First-principles data

BiCu2Sn4 (space group R-3m) by SevenNet-0 (machine-learned potential) → shear modulus (Hill average) 10.17 GPa, Young's modulus (Hill average) 28.60 GPa, elastic constant C11 61.57 GPa, elastic constant C12 39.41 GPa, elastic constant C13 48.45 GPa, elastic constant C33 63.48 GPa